DFT results

According to r2SCAN+rVV10, the reaction Si-O + H2O → Si-OH + H-O of one molecule with one Si-O bond in amorphous MgSiO3 network (for one 1.55 Å Si–O bond chosen for a low-energy transition state, attacked Si bonded to 4 O, leaving O bonded to 1 Si and 1 Mg with a bond angle of 151°) (remark: barely checked against measurements; a learned potential made the glass; other bonds change too; probably about 0.2 eV too low, to judge by coupled cluster on molecules; the search is unsure in glasses with a metal; the attacked bond doesn't fully break) has a transition-state energy relative to the gas-phase molecule and pristine glass of -0.11 eV.

According to r2SCAN, a vacancy of Al next to interstitial H in α-Al2O3 [R-3c] (charge -2, C1 symmetry, atom: the defect's H, with 1 O as neighbours) has a H···O distance to the nearest acceptor that the O–H bond points toward of 2.14 Å, an O···O separation in the O–H···O contact with the nearest acceptor that the bond faces of 2.93 Å and an O–H···O bond angle for the closest acceptor that O–H points towards of 136 degrees.

At the rev-vdW-DF2 with HSE06 band edges level, a B-for-Sb substitution (B(Sb)) in orthorhombic antimony selenide (Wyckoff position 4c, 6-fold coordinated by Se, mean distance 2.95 Å, elemental reservoirs) (remark: not checked against measurements) shows a defect formation energy at mid-gap of 1.28 eV and a favored charge state for the Fermi level at the gap center of 0.00 e.

According to r2SCAN+rVV10, the etch step *IrBr + *Br → IrBr2(g) (the Ir is an adatom, and takes Br from the terrace) on Ir(111) with its terrace covered by 3.9 Br per nm² (A = 1.02 nm² per surface cell) (remark: not checked against measurements) has a forward activation energy of 0.05 eV and a reverse activation energy from the adsorbed products of 0.15 eV.